## amorphous mixed oxide of indium, gallium and zinc in the atomic proportions 3:1:1, O atom (bonded to 3 In and 1 Ga; 3.45 Å from the defect) at an O vacancy holding one H (charge +1; as H on metal; the missing O was bonded to 2 In, 1 Ga and 1 Zn; nearest metals Ga at 1.7 Å, In at 2.2 Å, In at 2.3 Å, Zn at 2.7 Å and Ga at 3.2 Å)
r²SCAN results
remark: not checked against measurements; a learned potential made the glass; includes a lasting rearrangement of the glass; without the cell's charged background, about 0.2 eV higher per unit of positive charge; with the core hole its sign may differ
initial-state O 1s binding-energy shift (relative to its element's mean in the defect-free film): 0.51 eV
initial-state O 1s binding-energy shift (relative to the same atom without the defect): 0.00 eV

## amorphous In-Ga oxide (In:Ga = 2:1), O atom (bonded to 3 In; 3.14 Å from the defect) at an O vacancy (charge 0; the missing O was bonded to 2 In and 1 Ga; nearest metals In at 1.9 Å, In at 2.1 Å, Ga at 2.2 Å, In at 3.6 Å and In at 3.6 Å)
r²SCAN results
remark: not checked against measurements; a learned potential made the glass; it may ionize in a larger cell; with the core hole its sign may differ
initial-state O 1s binding-energy shift (relative to its element's mean in the defect-free film): -0.28 eV
initial-state O 1s binding-energy shift (relative to the same atom without the defect): 0.00 eV

## a-InZnO (In:Zn = 5:1), O atom (of a hydroxyl; neighbours In at 2.14 Å (which has 4 O), In at 2.20 Å (5 O), In at 2.58 Å (6 O); H at 1.002 Å; 1.0 Å from the defect) at an O vacancy holding two H (charge +2; as one H on metal and a hydroxyl; the missing O was bonded to 3 In; nearest metals In at 1.9 Å, In at 2.2 Å, In at 2.7 Å, In at 3.1 Å and In at 3.3 Å)
r²SCAN results
remark: not checked against measurements; a learned potential made the glass; without the cell's charged background, about 0.2 eV higher per unit of positive charge; with the core hole its sign may differ
initial-state O 1s binding-energy shift (relative to its element's mean in the defect-free film): 0.80 eV
initial-state O 1s binding-energy shift (relative to the same atom without the defect): 0.59 eV

## amorphous mixed oxide of indium, gallium and zinc in the atomic proportions 2:1:2, O atom (bonded to 1 Ga and 3 Zn; 2.85 Å from the defect) at an O vacancy (charge +2; the missing O was bonded to 1 In, 1 Ga and 1 Zn; nearest metals Ga at 1.9 Å, Zn at 2.0 Å, In at 2.6 Å, Ga at 3.3 Å and Ga at 3.3 Å)
r²SCAN results
remark: not checked against measurements; a learned potential made the glass; includes a lasting rearrangement of the glass; without the cell's charged background, about 0.2 eV higher per unit of positive charge; with the core hole its sign may differ
initial-state O 1s binding-energy shift (relative to its element's mean in the defect-free film): 0.47 eV
initial-state O 1s binding-energy shift (relative to the same atom without the defect): -0.04 eV

## amorphous InGaZnO4, O atom (bonded to 3 In and 1 Zn; 2.70 Å from the defect) at an O vacancy holding one H (charge -1; as H on metal; the missing O was bonded to 2 Ga and 1 Zn; nearest metals Ga at 1.5 Å, Ga at 1.5 Å, Zn at 2.0 Å, Zn at 3.8 Å and In at 3.8 Å)
r²SCAN results
remark: not checked against measurements; a learned potential made the glass; metals trap two of the electrons, and in HSE06 such forms are almost never as stable as charge +1; without the cell's charged background, about 0.2 eV higher per unit of positive charge; with the core hole its sign may differ
initial-state O 1s binding-energy shift (relative to its element's mean in the defect-free film): -0.07 eV
initial-state O 1s binding-energy shift (relative to the same atom without the defect): -0.36 eV

## amorphous Ga-Zn oxide (Ga:Zn = 1:2), O atom (bonded to 1 Ga and 3 Zn; 2.86 Å from the defect) at an O vacancy (charge 0; the missing O was bonded to 1 Ga and 2 Zn; nearest metals Ga at 1.5 Å, Zn at 1.5 Å, Zn at 1.9 Å, Ga at 3.0 Å and Zn at 3.3 Å)
r²SCAN results
remark: not checked against measurements; a learned potential made the glass; with the core hole its sign may differ
initial-state O 1s binding-energy shift (relative to its element's mean in the defect-free film): -0.13 eV
initial-state O 1s binding-energy shift (relative to the same atom without the defect): 0.10 eV

## amorphous In-Ga-Zn oxide (In:Ga:Zn = 5:1:6), O atom (bonded to 1 In, 1 Ga and 1 Zn; 3.00 Å from the defect) at an O vacancy (charge 0; the missing O was bonded to 3 In; nearest metals In at 1.5 Å, In at 2.2 Å, In at 2.6 Å, In at 3.5 Å and Zn at 3.5 Å)
r²SCAN results
remark: not checked against measurements; a learned potential made the glass; includes a lasting rearrangement of the glass; with the core hole its sign may differ
initial-state O 1s binding-energy shift (relative to its element's mean in the defect-free film): 0.06 eV
initial-state O 1s binding-energy shift (relative to the same atom without the defect): 0.35 eV

## amorphous mixed oxide of indium, gallium and zinc in the atomic proportions 3:2:1, O atom (bonded to 2 In and 1 Ga; 2.46 Å from the defect) at an O vacancy holding one H (charge -1; as H on metal; the missing O was bonded to 3 In; nearest metals In at 1.9 Å, In at 2.0 Å, In at 2.4 Å, In at 3.0 Å and Ga at 3.5 Å)
r²SCAN results
remark: not checked against measurements; a learned potential made the glass; metals trap two of the electrons, and in HSE06 such forms are almost never as stable as charge +1; without the cell's charged background, about 0.2 eV higher per unit of positive charge; with the core hole its sign may differ
initial-state O 1s binding-energy shift (relative to its element's mean in the defect-free film): -0.01 eV
initial-state O 1s binding-energy shift (relative to the same atom without the defect): 0.01 eV

## amorphous In-Ga oxide (In:Ga = 3:1), O atom (of a hydroxyl; neighbours In at 2.16 Å (which has 6 O), In at 2.24 Å (4 O); H at 0.973 Å; 0.97 Å from the defect) at interstitial H (charge -1; as a hydroxyl; nearest metals In at 2.5 Å, Ga at 2.7 Å, In at 2.8 Å, In at 2.8 Å and In at 3.1 Å)
r²SCAN results
remark: not checked against measurements; a learned potential made the glass; metals trap two of the electrons, and in HSE06 such forms are almost never as stable as charge +1; without the cell's charged background, about 0.2 eV higher per unit of positive charge; with the core hole its sign may differ
initial-state O 1s binding-energy shift (relative to its element's mean in the defect-free film): 0.17 eV
initial-state O 1s binding-energy shift (relative to the same atom without the defect): 0.14 eV

## amorphous mixed oxide of indium, gallium and zinc in the atomic proportions 2:3:1, O atom (neighbours Ga at 1.89 Å (which has 4 O), Zn at 1.93 Å (3 O), In at 2.24 Å (5 O), In at 2.32 Å (5 O); 3.08 Å from the defect) at an O vacancy with one H 6.0 Å away (charge -1; as H on metal; the missing O was bonded to 1 In and 2 Ga; the metals nearest to the vacant site are In at 2.0 Å, Zn at 2.3 Å, Ga at 2.5 Å, Ga at 3.0 Å and In at 3.1 Å)
r²SCAN results
remark: not checked against measurements; a learned potential made the glass; it may ionize in a larger cell; metals trap two of the electrons, and in HSE06 such forms are almost never as stable as charge +1; without the cell's charged background, about 0.2 eV higher per unit of positive charge; with the core hole its sign may differ
initial-state O 1s binding-energy shift (relative to its element's mean in the defect-free film): 1.01 eV
initial-state O 1s binding-energy shift (relative to the same atom without the defect): 0.84 eV

## a-InGaO (In:Ga = 1:5), O atom (bonded to 3 Ga; 3.21 Å from the defect) at an O vacancy (charge 0; the missing O was bonded to 3 Ga; nearest metals Ga at 1.4 Å, Ga at 1.8 Å, Ga at 2.2 Å, Ga at 3.4 Å and Ga at 3.4 Å)
r²SCAN results
remark: not checked against measurements; a learned potential made the glass; with the core hole its sign may differ
initial-state O 1s binding-energy shift (relative to its element's mean in the defect-free film): 0.04 eV
initial-state O 1s binding-energy shift (relative to the same atom without the defect): -0.09 eV

## am-Ga$_{2}$O$_{3}$, O atom (bonded to 2 Ga; 3.31 Å from the defect) at an O vacancy holding one H (charge -1; as H on metal; the missing O was bonded to 3 Ga; nearest metals Ga at 1.4 Å, Ga at 1.7 Å, Ga at 2.1 Å, Ga at 3.1 Å and Ga at 3.5 Å)
r²SCAN results
remark: not checked against measurements; a learned potential made the glass; metals trap two of the electrons; without the cell's charged background, about 0.2 eV higher per unit of positive charge; with the core hole its sign may differ
initial-state O 1s binding-energy shift (relative to its element's mean in the defect-free film): -0.92 eV
initial-state O 1s binding-energy shift (relative to the same atom without the defect): -0.17 eV

## amorphous mixed oxide of indium, gallium and zinc in the atomic proportions 2:1:3, O atom (bonded to 2 In, 1 Ga and 1 Zn; to 1 In, 1 Ga and 1 Zn without the defect; 2.76 Å from the defect) at an O vacancy (charge +2; the missing O was bonded to 3 In and 1 Zn; nearest metals In at 2.3 Å, In at 2.3 Å, In at 2.4 Å, Zn at 2.8 Å and Zn at 3.3 Å)
r²SCAN results
remark: not checked against measurements; a learned potential made the glass; without the cell's charged background, about 0.2 eV higher per unit of positive charge; with the core hole its sign may differ
initial-state O 1s binding-energy shift (relative to its element's mean in the defect-free film): 0.31 eV
initial-state O 1s binding-energy shift (relative to the same atom without the defect): 0.24 eV

## amorphous mixed oxide of indium, gallium and zinc in the atomic proportions 2:1:1, O atom (neighbours Zn at 1.98 Å (which has 4 O), In at 2.11 Å (6 O), In at 2.18 Å (6 O), In at 2.19 Å (5 O); 2.28 Å from the defect) at an O vacancy (charge +2; the missing O was bonded to 3 In and 1 Zn; nearest metals In at 2.2 Å, In at 2.4 Å, In at 2.4 Å, Zn at 2.9 Å and Ga at 3.5 Å)
r²SCAN results
remark: not checked against measurements; a learned potential made the glass; includes a lasting rearrangement of the glass; without the cell's charged background, about 0.2 eV higher per unit of positive charge; with the core hole its sign may differ
initial-state O 1s binding-energy shift (relative to its element's mean in the defect-free film): 0.24 eV
initial-state O 1s binding-energy shift (relative to the same atom without the defect): 0.63 eV

## a-InGaO (In:Ga = 1:1), O atom (neighbours Ga at 1.97 Å (which has 5 O), In at 2.08 Å (5 O), In at 2.14 Å (5 O), In at 2.33 Å (7 O); 3.69 Å from the defect) at interstitial H (charge -1; as H on metal; nearest metals Ga at 1.8 Å, In at 1.9 Å, In at 3.0 Å, In at 3.6 Å and In at 3.7 Å)
r²SCAN results
remark: not checked against measurements; a learned potential made the glass; usually not the lowest form at this charge; includes a lasting rearrangement of the glass; without the cell's charged background, about 0.2 eV higher per unit of positive charge; with the core hole its sign may differ
initial-state O 1s binding-energy shift (relative to its element's mean in the defect-free film): -0.59 eV
initial-state O 1s binding-energy shift (relative to the same atom without the defect): -0.65 eV

## a-InGaO (In:Ga = 1:2), O atom (bonded to 2 In and 1 Ga; 3.66 Å from the defect) at interstitial H (charge +1; as a hydroxyl; nearest metals Ga at 2.4 Å, Ga at 2.4 Å, Ga at 3.0 Å, Ga at 3.1 Å and In at 3.4 Å)
r²SCAN results
remark: not checked against measurements; a learned potential made the glass; without the cell's charged background, about 0.2 eV higher per unit of positive charge; with the core hole its sign may differ
initial-state O 1s binding-energy shift (relative to its element's mean in the defect-free film): -0.37 eV
initial-state O 1s binding-energy shift (relative to the same atom without the defect): 0.10 eV